Simulation summary

Q: What does r²SCAN molecular dynamics give for one impact of a neutral 35 eV Ar atom on chlorine-terminated Si0.5Ge0.5 (100) in the 2×1 reconstruction with singly capped dimer atoms (θ = 0°, impact point 0.1 Å from the uppermost Si atom, impact parameter 0.64 Å to an Cl at +1.9 Å and 0.10 Å to an Si at 0 Å relative to the top, T_s = 0 K, depth positive below the highest host atom, negative above) (remark: one trajectory, not a mean)?
A: The potential energy change ΔV at 1 fs along the trajectory is -0.01 eV, the potential energy change ΔV at 6 fs along the trajectory is 0.07 eV, the potential energy change ΔV at 11 fs along the trajectory is 1.00 eV, the potential energy change ΔV at 16.2 fs along the trajectory is 6.56 eV, the potential energy change ΔV at 22.6 fs along the trajectory is 15.54 eV and the potential energy change ΔV at 24.4 fs along the trajectory is 13.97 eV.

Q: What does r²SCAN molecular dynamics give for the recoil ejection of Si(CH3) from the surface of amorphous SiO2 with 4.1 Si-CH3 per nm² (one run with Si(CH3) recoiling as a unit at an initial 30.63 eV along the outward normal, bound to the surface by 3 Si–O bonds, its Si starting 2.25 Å below the uppermost atom, 1.45 nm² supercell at 0 K) (remark: a learned potential made the glass)?
A: The potential energy change ΔV at 4.61 fs along the trajectory is 2.08 eV, the potential energy change ΔV at 9.22 fs along the trajectory is 5.33 eV, the potential energy change ΔV at 13.86 fs along the trajectory is 8.35 eV, the potential energy change ΔV at 19.49 fs along the trajectory is 11.00 eV, the potential energy change ΔV at 25.76 fs along the trajectory is 13.17 eV and the potential energy change ΔV at 33.51 fs along the trajectory is 15.15 eV.

Task: estimate the r²SCAN molecular dynamics result for one impact of a neutral 25 eV Ar atom on fluorinated monoclinic HfO2(-111), with 18.3 F per nm² (incident along the normal, on a line that passes 1.88 Å from F 1.8 Å above the top and 1.18 Å from F 1.2 Å above the top, slab at 0 K, depths below the host's highest atom, negative above it) (remark: the total energy wasn't well conserved; one trajectory, not a mean).
Answer: potential energy change ΔV at 279.4 fs along the trajectory 11.00 eV and potential energy change ΔV at 530.9 fs along the trajectory 5.84 eV

Q: What does r²SCAN molecular dynamics give for one impact of a neutral 25 eV Ar atom on β-Si3N4(0001) with 6.0 NH2 and 6.0 NH per nm², after 4.0 exchanges per nm² of NH2 for Cl (incident along the normal, aimed at a point 0.1 Å from the highest Si atom, on a line that passes 0.53 Å from H 0.8 Å above the top and 0.93 Å from N at the top, slab at 0 K, depths below the host's highest atom, negative above it) (remark: the total energy wasn't well conserved; one trajectory, not a mean)?
A: The potential energy change ΔV at 1.2 fs along the trajectory is -0.01 eV, the potential energy change ΔV at 7.1 fs along the trajectory is 0.04 eV, the potential energy change ΔV at 13 fs along the trajectory is 0.78 eV, the potential energy change ΔV at 18.9 fs along the trajectory is 3.63 eV, the potential energy change ΔV at 24.8 fs along the trajectory is 6.33 eV and the potential energy change ΔV at 26.3 fs along the trajectory is 6.55 eV.

Task: estimate the r²SCAN molecular dynamics result for the recoil ejection of F from the surface of rearranged form of fluorinated rutile TiO2(110), with terminal F and bridging F (outermost F atom with 1 F-Ti bond to the surface, 6.419 eV recoil along the outward surface normal, 1.15 nm² cell, 0 K, single trajectory).
Answer: potential energy change ΔV at 7.01 fs along the trajectory 1.69 eV, potential energy change ΔV at 15.67 fs along the trajectory 3.43 eV, potential energy change ΔV at 26.98 fs along the trajectory 4.59 eV, potential energy change ΔV at 38.99 fs along the trajectory 5.15 eV and potential energy change ΔV at 56.27 fs along the trajectory 5.29 eV

Task: estimate the r²SCAN molecular dynamics result for one impact of a neutral 15 eV Ar atom on initially bare Cu(111), after adding 9.1 Cl per nm² (incident along the normal, on a line that passes 0.84 Å from Cl 1.6 Å above the top and 0.17 Å from Cu 0.4 Å below the top, slab at 0 K, depths below the host's highest atom, negative above it) (remark: the total energy wasn't well conserved; one trajectory, not a mean).
Answer: potential energy change ΔV at 297.5 fs along the trajectory 5.46 eV and potential energy change ΔV at 538.6 fs along the trajectory 2.87 eV

Q: What does r²SCAN molecular dynamics give for the recoil ejection of H from the surface of InP(100)-(2×2), ending in P dimers with one H each (outermost H atom with 1 H-P bond to the surface, 3.532 eV recoil along the outward surface normal, 1.39 nm² cell, 0 K, single trajectory)?
A: The potential energy change ΔV at 2.22 fs along the trajectory is 1.27 eV, the potential energy change ΔV at 5.36 fs along the trajectory is 2.63 eV, the potential energy change ΔV at 10.44 fs along the trajectory is 3.12 eV and the potential energy change ΔV at 18.03 fs along the trajectory is 3.28 eV.

Task: estimate the r²SCAN molecular dynamics result for the recoil ejection of Al from the surface of initially adsorbate-free Al(110) slab with Cl added at an areal density of 6.7 nm⁻² (Al launched straight out along the surface normal, E_recoil = 8.192 eV, 7×Al-Al + 2×Al-Cl bonds, 2.08 Å under the highest atom, A = 0.90 nm², T = 0 K, one run).
Answer: potential energy change ΔV at 143.04 fs along the trajectory 5.88 eV, potential energy change ΔV at 162.52 fs along the trajectory 5.14 eV and potential energy change ΔV at 188.38 fs along the trajectory 6.09 eV